Computed values

| Formula | Space group | Case | Functional | Remark | Result |
|---|---|---|---|---|---|
| TiSi2 | Cmcm, no. 63 | shear displacement by [10-1] across the (010) plane, glide plane in the 1.58 Å interlayer gap, a the shortest and b the longest lattice vector | LDA on r2SCAN geometries | not checked against measurements | unstable stacking fault energy γ_usf with in-plane relaxation also allowed 1802 mJ/m² |
| BN | F-43m, no. 216 | shear displacement of 1/2[1-10] across the (111) slip plane, shuffle-set slip | DFT (r2SCAN) | not checked against measurements | unstable stacking fault energy γ_usf with in-plane relaxation also allowed 7031 mJ/m²; u_max/u_slip on the γ-line, relaxed both normal to the plane and sideways 0.5 |
| CdTe | F-43m, no. 216 | shear displacement of 1/2[1-10] across the (110) slip plane | DFT (r2SCAN) | not checked against measurements | unstable stacking fault energy γ_usf with in-plane relaxation also allowed 471 mJ/m²; u_max/u_slip on the γ-line, relaxed both normal to the plane and sideways 0.5 |
| BAs | F-43m | slip by 1/2[1-10] on (111), in the shuffle set, under 2% tensile biaxial strain in the plane | PBEsol on r2SCAN geometries | not checked against measurements | γus (normal relaxation only) 2925 mJ/m² |
| SiC | P63mc | slip by 1/3[-1100] on (0001), 4H polytype, in the glide set, with 10×10²⁰ free holes per cm³ | HSE06 on r2SCAN geometries | not checked against measurements | γus (normal relaxation only) 2595 mJ/m²; GSFE at full slip (normal relaxation only) 12.4 mJ/m² |
| GaP | F-43m, no. 216 | shear displacement of 1/2[1-10] across the (111) slip plane, shuffle plane, 2% in-plane biaxial tension | DFT (r2SCAN) | not checked against measurements | unstable stacking fault energy γ_usf with in-plane relaxation also allowed 1503 mJ/m²; u_max/u_slip on the γ-line, relaxed both normal to the plane and sideways 0.5 |
| MgO | Fm-3m, no. 225 | shear displacement of 1/6[-1-12] across the (111) slip plane | PBEsol on r2SCAN geometries | not checked against measurements | γus (normal relaxation only) 1551 mJ/m²; GSFE at full slip (normal relaxation only) 1550 mJ/m² |
| AlAs | F-43m, no. 216 | shear displacement of 1/6[11-2] across the (111) slip plane, glide set, εxx = εyy = −2% with z along the slip-plane normal | LDA on r2SCAN geometries | not checked against measurements | γus (normal relaxation only) 1429 mJ/m²; GSFE at full slip (normal relaxation only) 9.2 mJ/m² |
| InAs | P6_3mc, no. 186 | shear displacement of 1/3[-12-10] across the (10-10) slip plane, short-spacing cut, adjacent atomic layers separated by 1.24 Å | PBEsol on r2SCAN geometries | not checked against measurements | γus (normal relaxation only) 1468 mJ/m² |
| Ru | P6_3/mmc, no. 194 | shear displacement of 1/3[-12-10] across the (10-10) slip plane | PBEsol on r2SCAN geometries | not checked against measurements | unstable stacking fault energy γ_usf with in-plane relaxation also allowed 1235 mJ/m² |
| Si | Fd-3m | slip by 1/2[1-10] on (111), in the glide set | LDA on r2SCAN geometries | not checked against measurements | unstable stacking fault energy γ_usf with in-plane relaxation also allowed 1772 mJ/m² |
| NbSi2 | P6_222, no. 180 | shear displacement by [0001] across the (01-10) plane, interplanar spacing 0.66 Å at the slip plane | LDA on r2SCAN geometries | not checked against measurements | γus (normal relaxation only) 3263 mJ/m² |